Formula  Space group  System  Method  Remark  Result
La4Bi2S9  No. 62  (001) facet, S termination above Bi, from the bulk band edges  DFT-HSE06  -  CBM depth below vacuum 3.59 eV
BaYCoMnO5  No. 6  (100) facet, BaYO2 termination above CoMnO3 and, on the other side, CoMnO3 termination above BaYO2  DFT-r2SCAN  -  surface energy averaged over both terminations 1.23 J/m²; half the trace of the mean surface stress tensor (tensile positive) 2.6 N/m
ordered inverse spinel Mg2SnO4  No. 91  (100) facet, Mg (out of Mg2O2) termination above 2 O, from the bulk band edges  DFT-HSE06  -  VBM depth below vacuum 6.92 eV
SnB4O7  No. 31  chlorine atom occupying an oxygen lattice site (Cl(O)), 2a (0, 0.77, 0.34), allowed μi giving the lowest defect ΔHf  r2SCAN with HSE06 band edges  further charges may be stable  formation energy E_f of the defect with charge +1 for a Fermi level at the top of the valence band 1.32 eV; formation energy E_f of the defect with charge 0 for a Fermi level at the top of the valence band 5.52 eV; formation energy E_f of the defect with charge -1 for a Fermi level at the top of the valence band 10.54 eV